Within r2SCAN+U with spin-orbit coupling, FeSbO3 (space group Pnma, no. 62) is found to have a spin canting angle of 0.51 degrees and a weak moment m_WFM per magnetic atom of 0.043 μB. Within r2SCAN+U with spin-orbit coupling, FeTaO4 (space group I41md, no. 109) is found to have a spin canting angle of 0.00 degrees and a weak moment m_WFM per magnetic atom of 0.000 μB.